At the RPBE level, a 2-atom Ni cluster on Ru(0001) (lowest form found, unreacted with the surface) (remark: the same calculation in r2SCAN+rVV10 missed its lab check) shows an E$_{b}$/n relative to isolated adatoms (positive = attractive) of 0.08 eV, an adatom detachment energy (one atom, final state an isolated adatom) of 0.16 eV, a formation energy per atom with respect to bulk metal of 0.45 eV and a cohesive energy per atom of the adsorbed cluster, including its bonding to the surface, vs. free atoms (positive = bound) of 3.68 eV.

According to RPBE, 6-atom Sn cluster on the Mo(110) surface (lowest form found, unreacted with the surface) (remark: the same calculation in r2SCAN+rVV10 missed its lab check; a larger cell may hold a lower, longer shape) has an E$_{b}$/n relative to isolated adatoms (positive = attractive) of 0.04 eV, an adatom detachment energy (one atom, final state an isolated adatom) of -0.05 eV, a cohesive energy per atom of the adsorbed cluster, including its bonding to the surface, vs. free atoms (positive = bound) of 3.91 eV, a fragmentation energy, N → 4 + 2 atoms, both fragments adsorbed of -0.26 eV and a fragmentation energy, N → 3 + 3 atoms, both fragments adsorbed of -0.25 eV.

According to PBEsol, a supported Ru_2 cluster on NH$_{2}$- and NH-covered β-Si$_{3}$N$_{4}$(10$\bar{1}$0) (4.5 and 4.5 per nm², respectively) (lowest form found, unreacted with the surface) (remark: the same calculation in r2SCAN+rVV10 missed its lab check; may include a change of the surface itself; a lower flat form between the capping groups may have been missed; rests on an intact structure that is metastable against reacting with the surface) has an E$_{b}$/n relative to isolated adatoms (positive = attractive) of 0.44 eV and an adatom detachment energy (one atom, final state an isolated adatom) of 0.89 eV.

At the rev-vdW-DF2 level, a supported Ir_6 cluster on a single layer of MoTe$_{2}$ (lowest form found, unreacted with the surface) (remark: the same calculation in r2SCAN+rVV10 missed its lab check; rests on an intact structure that is metastable against reacting with the surface) shows an E$_{b}$/n relative to isolated adatoms (positive = attractive) of 1.41 eV, an adatom detachment energy (one atom, final state an isolated adatom) of 1.80 eV, a formation energy per atom with respect to bulk metal of 2.65 eV, a cohesive energy per atom of the adsorbed cluster, including its bonding to the surface, vs. free atoms (positive = bound) of 5.06 eV, a fragmentation energy, N → 4 + 2 atoms, both fragments adsorbed of 3.18 eV and a fragmentation energy, N → 3 + 3 atoms, both fragments adsorbed of 3.33 eV.

At the PBEsol level, Ni_3 on clean β-Mo$_{2}$N(001) (lowest form found, unreacted with the surface) (remark: the same calculation in r2SCAN+rVV10 missed its lab check; rests on an intact structure that is metastable against reacting with the surface) shows an E$_{b}$/n relative to isolated adatoms (positive = attractive) of 0.10 eV, an adatom detachment energy (one atom, final state an isolated adatom) of 0.57 eV, a formation energy per atom with respect to bulk metal of 0.50 eV and a cohesive energy per atom of the adsorbed cluster, including its bonding to the surface, vs. free atoms (positive = bound) of 4.96 eV.

At the RPBE level, a 2-atom Ni cluster on bare ZrN(100) (lowest form found, unreacted with the surface) (remark: the same calculation in r2SCAN+rVV10 missed its lab check) shows an E$_{b}$/n relative to isolated adatoms (positive = attractive) of 0.39 eV, an adatom detachment energy (one atom, final state an isolated adatom) of 0.79 eV, a formation energy per atom with respect to bulk metal of 1.00 eV and a cohesive energy per atom of the adsorbed cluster, including its bonding to the surface, vs. free atoms (positive = bound) of 3.14 eV.

At the r2SCAN+rVV10 level, a 6-atom Pt cluster on monolayer h-BN (lowest form found, unreacted with the surface) (remark: this method missed its lab check) shows an E$_{b}$/n relative to isolated adatoms (positive = attractive) of 2.08 eV, an adatom detachment energy (one atom, final state an isolated adatom) of 3.18 eV, a formation energy per atom with respect to bulk metal of 2.33 eV, a cohesive energy per atom of the adsorbed cluster, including its bonding to the surface, vs. free atoms (positive = bound) of 3.78 eV, a fragmentation energy, N → 4 + 2 atoms, both fragments adsorbed of 3.92 eV and a fragmentation energy, N → 3 + 3 atoms, both fragments adsorbed of 3.84 eV.

At the r2SCAN+rVV10 level, a 2-atom Pd cluster on bare NiSi(010), in the setting Pnma, whose b is the shortest axis (lowest form found, including any reaction with the surface) (remark: this method missed its lab check; may include a change of the surface itself; it reacts with the surface, and a lower structure may well be missing; the thin slab distorts; the surface is metastable, as it has a lower form) shows an E$_{b}$/n relative to isolated adatoms (positive = attractive) of 0.02 eV and a cohesive energy per atom of the adsorbed cluster, including its bonding to the surface, vs. free atoms (positive = bound) of 5.36 eV.

According to PBEsol, a supported Pt_5 cluster on a single layer of MoS$_{2}$ (lowest form found, unreacted with the surface) (remark: the same calculation in r2SCAN+rVV10 missed its lab check) has an E$_{b}$/n relative to isolated adatoms (positive = attractive) of 0.78 eV, an adatom detachment energy (one atom, final state an isolated adatom) of 1.08 eV, a formation energy per atom with respect to bulk metal of 2.02 eV and a fragmentation energy, N → 3 + 2 atoms, both fragments adsorbed of 2.45 eV.

At the r2SCAN+rVV10 level, a 4-atom Bi cluster on Cu(111) (lowest form found, unreacted with the surface) (remark: this method missed its lab check; a larger cell may hold a lower, longer shape) shows an E$_{b}$/n relative to isolated adatoms (positive = attractive) of 0.29 eV, an adatom detachment energy (one atom, final state an isolated adatom) of 0.39 eV, a cohesive energy per atom of the adsorbed cluster, including its bonding to the surface, vs. free atoms (positive = bound) of 3.28 eV and a fragmentation energy, N → 2 + 2 atoms, both fragments adsorbed of 0.56 eV.

At the RPBE level, Ir_4 on clean RuAl(110) (lowest form found, unreacted with the surface) (remark: the same calculation in r2SCAN+rVV10 missed its lab check; a larger cell may hold a lower, longer shape) shows an E$_{b}$/n relative to isolated adatoms (positive = attractive) of 0.47 eV, an adatom detachment energy (one atom, final state an isolated adatom) of 0.63 eV, a formation energy per atom with respect to bulk metal of 0.74 eV, a cohesive energy per atom of the adsorbed cluster, including its bonding to the surface, vs. free atoms (positive = bound) of 5.78 eV and a fragmentation energy, N → 2 + 2 atoms, both fragments adsorbed of 0.30 eV.

At the r2SCAN+rVV10 level, Mn2 cluster adsorbed on graphene (lowest form found, unreacted with the surface) (remark: this method missed its lab check) shows an E$_{b}$/n relative to isolated adatoms (positive = attractive) of 0.38 eV, an adatom detachment energy (one atom, final state an isolated adatom) of 0.76 eV and a cohesive energy per atom of the adsorbed cluster, including its bonding to the surface, vs. free atoms (positive = bound) of 0.78 eV.

According to RPBE, a 5-atom Co cluster on bare cubic TaN(100), distorted (lowest form found, unreacted with the surface) (remark: the same calculation in r2SCAN+rVV10 missed its lab check; a soft, vacancy-free slab, unlike the real crystal) has an E$_{b}$/n relative to isolated adatoms (positive = attractive) of 0.72 eV, an adatom detachment energy (one atom, final state an isolated adatom) of 1.24 eV, a formation energy per atom with respect to bulk metal of 1.12 eV, a cohesive energy per atom of the adsorbed cluster, including its bonding to the surface, vs. free atoms (positive = bound) of 3.23 eV and a fragmentation energy, N → 3 + 2 atoms, both fragments adsorbed of 1.56 eV.

According to r2SCAN+rVV10, 6-atom Sn cluster on the Ta(110) surface (lowest form found, unreacted with the surface) (remark: this method missed its lab check) has an E$_{b}$/n relative to isolated adatoms (positive = attractive) of 0.33 eV, an adatom detachment energy (one atom, final state an isolated adatom) of 0.46 eV, a cohesive energy per atom of the adsorbed cluster, including its bonding to the surface, vs. free atoms (positive = bound) of 4.66 eV, a fragmentation energy, N → 4 + 2 atoms, both fragments adsorbed of 0.32 eV and a fragmentation energy, N → 3 + 3 atoms, both fragments adsorbed of 0.54 eV.

At the rev-vdW-DF2 level, Ni_5 on clean α-Al$_{2}$O$_{3}$(0001) (lowest form found, unreacted with the surface) (remark: the same calculation in r2SCAN+rVV10 missed its lab check; the flat form isn't level) shows an E$_{b}$/n relative to isolated adatoms (positive = attractive) of 1.50 eV, an adatom detachment energy (one atom, final state an isolated adatom) of 1.93 eV, a formation energy per atom with respect to bulk metal of 1.60 eV and a fragmentation energy, N → 3 + 2 atoms, both fragments adsorbed of 2.03 eV.

According to HSE06+D3(BJ)//r2SCAN+rVV10, Ag_6 on clean MgO(100) (lowest form found, unreacted with the surface) (remark: the same calculation in r2SCAN+rVV10 missed its lab check) has an E$_{b}$/n relative to isolated adatoms (positive = attractive) of 1.15 eV, a cohesive energy per atom of the adsorbed cluster, including its bonding to the surface, vs. free atoms (positive = bound) of 1.86 eV and a fragmentation energy, N → 4 + 2 atoms, both fragments adsorbed of 1.85 eV.